Q: What does r2SCAN+U give for FeIn₂O₄ in I4₁/amd?
A: The field gradient Vzz (O) is 1.76 ×10²¹ V/m², the field gradient's asymmetry (O) is 0.52, the quadrupole coupling size (O) is 1.09 MHz and the highest NQR line (O) is 0.312 MHz.